DFT (r2SCAN) run on YZrAu in #11 finished: site moments (Zr) = 0.25 μB
DFT (r2SCAN) run on EuZnPH in P63mc finished: site moments (Eu) = 6.64 μB, site moments (P) = -0.03 μB
DFT (r2SCAN) run on GdLuV₂O₈ in #119 finished: site moments (Gd) = 6.87 μB
DFT (r2SCAN) run on Rb₂NpF₈ in #139 finished: site moments (Np) = 0.94 μB
r²SCAN+U+rVV10 run on Cs₂MnCl₅ in #107 finished: site moments (Mn) = 3.72 μB
r²SCAN+rVV10 run on TlCuUTe₃ in #63 finished: site moments (Cu) = -0.06 μB, site moments (U) = 2.15 μB
DFT (r2SCAN) run on CuNi₅Se₈ in #216 finished: site moments (Cu) = -0.04 μB
DFT (r2SCAN) run on Ta₆MnGa in #200 finished: site moments (Ta) = -0.19 μB, site moments (Mn) = 3.00 μB